{"formula": "rhombohedral Sc3C", "sg": "R-3c, #167", "xc": "SevenNet-0 (machine-learned potential)", "bulk modulus [GPa]": 75}
{"formula": "HfPt", "sg": "P21/m", "xc": "HSE06 hybrid DFT", "calculated band gap [eV]": 0.00}
{"formula": "tetragonal BeCd3Se4", "sg": "I-42m, #121", "xc": "HSE06 hybrid DFT", "volume [Å³/atom]": 25.4}
{"formula": "La2GaSn", "sg": "Amm2", "xc": "MS-PBEl", "density of states within about 0.2 eV of the Fermi level [states/eV per atom]": 0.975, "mean Fermi velocity [10⁵ m/s]": 2.440}